Computed values

Task: estimate the r2SCAN ΔSCF on HSE06 geometries result for an O atom (bonded to 3 Hf at 2.09 to 2.34 Å and 1 In at 2.38 Å; 2.5 Å from the defect's centre; 0.5 Å into the amorphous HfO2 from the interface) at an O vacancy (charge +2; 2.0 Å into the amorphous HfO2 from the interface) in a stack of a-HfO2-coated a-InGa3Zn2O8 (remark: atoms' shifts narrowly missed their lab check; one small model of the interface).
Answer: core-level O 1s binding-energy shift (relative to the mean line inside the amorphous HfO2 without the defect) 1.37 eV

Task: estimate the r2SCAN+rVV10 result for rock salt-type AlN:Sr,Hf (4.17% Sr, 4.17% Hf, relative to all cations) (stress-free, Al44Sr2Hf2N48 SQS supercell, one configuration).
Answer: effective coordination number of Al 5.8, mean bond length of Al 2.037 Å, effective coordination number of Hf 6.0, mean bond length of Hf 2.145 Å, effective coordination number of Sr 6.0 and mean bond length of Sr 2.310 Å

Task: estimate the detailed balance with unit sticking on RPBE//rev-vdW-DF2 result for SiCl3OC(CH3)(CHC(CH3)(O)) adsorbed on Sc/Si-terminated ScSi(010) (axes c < a < b) (remark: the same calculation in rev-vdW-DF2 missed its lab check on binding energies; a lower, chelated state may have been missed).
Answer: log10 of the desorption rate constant in s⁻¹ (200 °C) 2.5, log10 of the desorption rate constant in s⁻¹ (300 °C) 5.4 and log10 of the desorption rate constant in s⁻¹ (400 °C) 7.3

Q: What does r2SCAN with a full core hole give for an O atom (neighbours Ga at 1.81 Å (which has 4 O), Ga at 1.86 Å (4 O), In at 2.12 Å (6 O); 2.06 Å from the defect) at an O vacancy (charge +2; the missing O was bonded to 1 In and 2 Ga; nearest metals Ga at 2.3 Å, Ga at 2.4 Å, In at 2.6 Å, Zn at 2.8 Å and Ga at 3.1 Å) in amorphous indium gallium zinc oxide with an atomic ratio of In:Ga:Zn = 2:3:1 (broadened by 1 eV, energy scale aligned to the experimental peak of ZnO) (remark: not checked against measurements; a learned potential made the glass; includes a lasting rearrangement of the glass)?
A: The peak cross-section of the O K-edge absorption (1st of 3 peaks) is 1.46 Mb, the peak cross-section of the O K-edge absorption (2nd of 3 peaks) is 0.65 Mb and the peak cross-section of the O K-edge absorption (3rd of 3 peaks) is 0.42 Mb.

Q: What does r2SCAN+rVV10 give for the reaction O-H* + Nb(OEt)5 → O-Nb(OEt)4* + EtOH (first ligand exchange) on hydroxylated α-Al2O3(0001), with 15.3 bridging OH per nm² (1.37 nm² cell)?
A: The H-O distance at the transition state (a bond that the reaction forms) is 1.66 Å, the Nb-O distance at the transition state (a bond that the reaction forms) is 2.11 Å, the O-H distance at the transition state (a bond that the reaction breaks) is 0.99 Å, the Nb-O distance at the transition state (a bond that the reaction breaks) is 1.98 Å and the lower bound on the transition state's imaginary frequency is 1068 cm-1.

Q: What does RPBE//r2SCAN+rVV10 give for the ligand transfer F* + SnCl4 → Cl* + SnFCl3, which hands Cl to a top Zn atom (originally bonded to 5 F) on ZnF2(110) slab (1.65 nm² surface cell) (remark: r2SCAN+rVV10 missed its lab check on barriers; a higher saddle may lie on the way)?
A: The activation barrier (from the adsorbed state) is 0.11 eV, the transition-state energy (relative to the separated reactants) is 0.54 eV and the reverse barrier (from the adsorbed products) is 0.01 eV.

Task: estimate the HSE06 result for a Si dangling bond (backed by two Si and one O) with added NH2 near the interface of Al2O3 on Si(001) (0.6 Å into the Si from interface 2, the lower (001) face of Si against Al2O3) (remark: one site in one model; the site was built around H, so may be tight; a lower structure may be missing; the passivant also bonds to other atoms; not checked against measurements).
Answer: passivation reaction energy (negative if exothermic) exchanging atoms with N2 molecules and H2 molecules (Fermi level at mid-gap of Si) -2.82 eV and passivation reaction energy (negative if exothermic) from NH3, releasing 1/2 H2 (Fermi level at mid-gap of Si) -1.70 eV

Q: What does RPBE//rev-vdW-DF2 give for the reaction Ir(MeCp)(cod)* + O* → Ir(cyclo[CCH2CH2CHCHCH2CH2CH])(MeCp)* + OH* on Ir(100) (cod: 1,5-cyclooctadiene) (remark: this method puts whole depositions too far uphill; an adsorbate's ring lies on the surface, and has nearly left its metal)?
A: The reaction energy (each species adsorbed separately) is -2.07 eV.

Q: What does TASK on r2SCAN geometries give for Zn2SnO4 (P4122) with Cl on 6.25% of the O sites (3.1×10²¹ cm⁻³) (periodic array of neutral dopants, site beside 3 Zn and 1 Sn, at the undoped r2SCAN lattice, no spin-orbit coupling) (remark: the same calculation in HSE06 missed its lab check)?
A: The Fermi level above the valence band edge is 4.587 eV, the rise of the absorption edge is 1.693 eV, the optical effective mass of the electrons is 0.653 m_e and the unscreened plasma energy is 2.55 eV.

Task: estimate the rev-vdW-DF2 on r2SCAN+rVV10 geometries result for the reaction Ge-Ge + HCl → Ge-Cl + H-Ge of one molecule with one Ge-Ge bond in amorphous phase of GeSe (one 2.5 Å bond taken as representative, with the attacked Ge bonded to 3 Se and 1 Ge and the leaving Ge bonded to 4 Ge at angles of 82°, 107° and 112° to the bond) (remark: not checked against measurements; a learned potential made the glass).
Answer: energy of the molecule beside the bond before it reacts (relative to the free gas and the empty glass) 0.59 eV

Task: estimate the HSE06 result for Ga_{Zr}–Ge_{Zr} in baddeleyite (zirconium oxide) (charge 0, spin 1/2, about C1 symmetry, nucleus: Ge with 6 O at 1.87 to 2.00 Å, part of the defect, 1.88 Å from the atom with the most spin) (remark: a lower, rearranged state exists; the isotropic part lacks core polarization).
Answer: principal ⁷³Ge hyperfine value (smallest in size) 10.9 MHz, principal ⁷³Ge hyperfine value (middle in size) 11.0 MHz and principal ⁷³Ge hyperfine value (largest in size) 11.7 MHz

Task: estimate the HSE06 result for C on O's site next to interstitial K in alpha-quartz SiO2 [P3221] (charge 0, spin 1/2, about C1 symmetry, nucleus: O with 2 Si at 1.61 Å, 2.74 Å from the atom with the most spin).
Answer: net p spin on the atom (in its PAW sphere) 0.006 electrons

Task: estimate the HSE06 on r2SCAN geometries result for an In atom (bonded to 6 O at 2.11 to 2.24 Å) in amorphous indium gallium zinc oxide with an atomic ratio of In:Ga:Zn = 3:2:1 (pristine structure from quench run 8) (remark: such values missed their lab check, which had only other elements; a learned potential made the glass).
Answer: quadrupole coupling C_Q of ¹¹⁵In -101 MHz

Task: estimate the HSE06 result for Be_{B}–N_{B} in hexagonal boron nitride (expt. lattice, q = +1, sym. Cs).
Answer: bond length N-N (the shortest at the defect) 1.286 Å and mean distance from Be to 2 N neighbours (for the defect's Be) 1.523 Å

Task: estimate the r2SCAN result for an In atom (bonded to 6 O; 3.38 Å from the defect) at interstitial H (charge -1; as a hydroxyl; nearest metals In at 2.3 Å, In at 2.6 Å, In at 2.7 Å, In at 2.9 Å and In at 3.0 Å) in In2O3 (amorphous) (remark: not checked against measurements; a learned potential made the glass; metals trap two of the electrons, and in HSE06 such forms are almost never as stable as charge +1; includes a lasting rearrangement of the glass; without the cell's charged background, about 0.2 eV higher per unit of positive charge; with the core hole its sign may differ).
Answer: initial-state In 1s binding-energy shift (relative to its element's mean in the defect-free film) 0.25 eV and initial-state In 1s binding-energy shift (relative to the same atom without the defect) 0.02 eV

Q: What does LAK ΔSCF on r2SCAN geometries give for an Al atom (bonded to 1 N at 1.84 Å and 7 Ti at 2.79 to 3.17 Å; bonded to the added N; in the electrode's outer plane) at N on O's site (1.6 Å into the amorphous HfO2 from the electrode's outer plane) in a stack of amorphous HfO2 capacitor with Ti3AlC(001) electrodes (remark: atoms' shifts narrowly missed their lab check; one small model of the interface; the stack's own moments are left out; the frozen core made Al's shifts 12% off in test molecules)?
A: The core-level Al 2p binding-energy shift (relative to the mean line inside the electrode without the defect) is 0.23 eV.